Computed values

crystal, symmetry, functional, electron band mass [m0]
hexagonal WMoS2Se2, "P-6m2, No. 187", r2SCAN, 0.50